trigonal Pt₃In₂Cu (P-3m1), keeping the Pt₃Ag₂Cu lattice
functional: OFR2
theoretical energy gap: 0.00 eV